DFT results

- mercury(II) iodide, ultrathin sheet: PBEsol lowest zone-center optical phonon frequency (negative if imaginary) 21.67 cm⁻¹
- InPdAu₂ (#156): SevenNet-l3i5 (machine-learned potential) lowest zone-center optical phonon frequency (negative if imaginary) 51.05 cm⁻¹
- Ba2FeTe3 (P-6): PET-OMat-S (machine-learned potential) lowest zone-center optical phonon frequency (negative if imaginary) -26.47 cm⁻¹
- manganese metagermanate (#161): rigid-ion Morse (force field) (remark: not the ground state; doubtful) lowest zone-center optical phonon frequency (negative if imaginary) 10.00 cm⁻¹
- Al₈CuRu₆Pt (#47): SevenNet-l3i5 (machine-learned potential) lowest zone-center optical phonon frequency (negative if imaginary) 51.76 cm⁻¹
- ZnSiN2 (R3m): PBE+D3(BJ) lowest zone-center optical phonon frequency (negative if imaginary) 163.0 cm⁻¹
- NbTaP₂ (#187): PBE lowest zone-center optical phonon frequency (negative if imaginary) 183.0 cm⁻¹
- InZn₈Y₂Sc (#25): PET-MAD-S 1.6 (machine-learned potential) lowest zone-center optical phonon frequency (negative if imaginary) 10.93 cm⁻¹
- CaI2 (Pnnm), -0.8% uniaxial strain along [010]: r2SCAN lowest zone-center optical phonon frequency (negative if imaginary) 30.29 cm⁻¹, average electronic part of the relative permittivity 3.557, direction-averaged n(0) 1.886 [measured: unstrained CaI2 (P-3m1): refractive index = 1.8 (at 410 nm)]
- InGa3N2Sb2 (R3m): PET-MAD-S 1.6 (machine-learned potential) lowest zone-center optical phonon frequency (negative if imaginary) 32.18 cm⁻¹
- Hg4SeTe3 (P3m1): r2SCAN lowest zone-center optical phonon frequency (negative if imaginary) 16.51 cm⁻¹
- Mn2PtNi (Pmmm): PET-OMat-S (machine-learned potential) lowest zone-center optical phonon frequency (negative if imaginary) 129.0 cm⁻¹